Q: What does PBEsol give for W2CrMoO12 (Pmm2)?
A: The mean distance from Cr to its 4 nearest neighbours is 1.707 Å.